Computed values

| crystal | symmetry | case | functional | remark | result | expt. |
|---|---|---|---|---|---|---|
| Al4AsSb3 | R3m | - | DFT-PBEsol | - | elastic constant C13 31.33 GPa; elastic constant C33 110.8 GPa; elastic constant C44 26.87 GPa; Poisson's ratio (Hill average) 0.273; Vickers hardness (empirical estimate) 4.587 GPa; longitudinal speed of sound in a polycrystal 4.868 km/s | - |
| Ti5Ag3 | P4/mmm | - | DFT-PBEsol | - | elastic constant C13 112.8 GPa; elastic constant C33 163.6 GPa; elastic constant C44 73.45 GPa; Poisson's ratio (Hill average) 0.334; longitudinal speed of sound in a polycrystal 5.069 km/s; transverse speed of sound in a polycrystal 2.530 km/s | - |
| BaZnGe2O6 | R-3 | with the lattice vectors of SrZnGe2O6 | hybrid DFT (HSE06) | - | elastic constant C13 73.49 GPa; elastic constant C33 261.3 GPa; elastic constant C44 30.32 GPa; Poisson's ratio (Hill average) 0.329; longitudinal speed of sound in a polycrystal 6.393 km/s; transverse speed of sound in a polycrystal 3.227 km/s | - |
| mercury zinc selenide (HgZn3Se4) | P-4m2 | - | BLYP | - | elastic constant C13 48.61 GPa; elastic constant C33 76.62 GPa; elastic constant C44 26.73 GPa; Poisson's ratio (Hill average) 0.344; longitudinal speed of sound in a polycrystal 3.757 km/s; transverse speed of sound in a polycrystal 1.832 km/s | - |
| Co-Pd compound CoPd3 | P4/nmm | - | DFT-PBEsol | - | elastic constant C13 175.7 GPa; elastic constant C33 268.7 GPa; elastic constant C44 94.59 GPa; largest spin moment on one atom 1.885 μB; Poisson's ratio (Hill average) 0.343; longitudinal speed of sound in a polycrystal 5.160 km/s | CoPd3 (phase not stated): ordered moment 2 μB (for Co, neutron diffraction) |
| CrFe5Zn2 | I4/mmm | - | rVV10 | doubtful | elastic constant C13 119.7 GPa; elastic constant C33 224.9 GPa; elastic constant C44 129.1 GPa; largest spin moment on one atom 1.780 μB; magnetocrystalline anisotropy (positive for an easy axis) 0.097 meV/atom; magnetocrystalline anisotropy per volume (positive for an easy axis) 1.315 MJ/m³ | - |
| Hf-Mn-Co compound Hf2MnCo3 | R-3m | - | DFT (LDA) | - | elastic constant C13 160.0 GPa; elastic constant C33 393.9 GPa; elastic constant C44 79.39 GPa; largest spin moment on one atom 1.442 μB; magnetocrystalline anisotropy (positive for an easy axis) -0.200 meV/atom; magnetocrystalline anisotropy per volume (positive for an easy axis) -2.516 MJ/m³ | - |
| SrGeF | R-3m | - | DFT-PBEsol | - | elastic constant C13 33.93 GPa; elastic constant C33 95.46 GPa; elastic constant C44 40.39 GPa; Poisson's ratio (Hill average) 0.247; longitudinal speed of sound in a polycrystal 4.723 km/s; transverse speed of sound in a polycrystal 2.738 km/s | - |
| tungsten vanadium oxide (W2VO6) | P4_2/mnm | - | DFT (r2SCAN) | - | elastic constant C13 179.5 GPa; elastic constant C33 390.5 GPa; elastic constant C44 129.8 GPa; largest spin moment on one atom 1.651 μB; Poisson's ratio (Hill average) 0.294; longitudinal speed of sound in a polycrystal 7.045 km/s | - |
| CaSn2S3 | P-3m1 | - | DFT (r2SCAN) | - | elastic constant C13 44.37 GPa; elastic constant C33 94.02 GPa; elastic constant C44 47.17 GPa; Poisson's ratio (Hill average) 0.261; longitudinal speed of sound in a polycrystal 4.980 km/s; transverse speed of sound in a polycrystal 2.833 km/s | - |
| Co-Pd-Cu compound Co4PdCu | P-6 | - | DFT (LDA) | - | elastic constant C13 152.4 GPa; elastic constant C33 416.3 GPa; elastic constant C44 80.42 GPa; largest spin moment on one atom 1.683 μB; magnetocrystalline anisotropy (positive for an easy axis) 0.042 meV/atom; magnetocrystalline anisotropy per volume (positive for an easy axis) 0.611 MJ/m³ | - |
| Pb4MgS2Se3 | R-3m | - | DFT (r2SCAN) | - | elastic constant C13 42.29 GPa; elastic constant C33 88.72 GPa; elastic constant C44 41.21 GPa; Poisson's ratio (Hill average) 0.279; longitudinal speed of sound in a polycrystal 3.640 km/s; transverse speed of sound in a polycrystal 2.015 km/s | - |
| Sc-Hf-Pd compound Sc2HfPd | P4/mmm | - | DFT-PBEsol | - | elastic constant C13 75.66 GPa; elastic constant C33 121.7 GPa; elastic constant C44 59.00 GPa; Poisson's ratio (Hill average) 0.295; longitudinal speed of sound in a polycrystal 4.487 km/s; transverse speed of sound in a polycrystal 2.418 km/s | - |
| Sc-Mn-Fe compound Sc2Mn3Fe | P6_3/mmc | - | DFT-PBEsol | - | elastic constant C13 120.8 GPa; elastic constant C33 298.1 GPa; elastic constant C44 51.73 GPa; largest spin moment on one atom 0.972 μB; Poisson's ratio (Hill average) 0.361; longitudinal speed of sound in a polycrystal 6.235 km/s | - |
| CuGa2PS2 | I-4m2 | - | DFT (LDA) | - | elastic constant C13 72.84 GPa; elastic constant C33 131.1 GPa; elastic constant C44 57.84 GPa; Poisson's ratio (Hill average) 0.293; longitudinal speed of sound in a polycrystal 5.834 km/s; transverse speed of sound in a polycrystal 3.156 km/s | - |
| CdSiCl6 | R-3 | - | DFT (r2SCAN) | - | elastic constant C13 24.60 GPa; elastic constant C33 77.25 GPa; elastic constant C44 20.70 GPa; Poisson's ratio (Hill average) 0.269; longitudinal speed of sound in a polycrystal 4.242 km/s; transverse speed of sound in a polycrystal 2.386 km/s | - |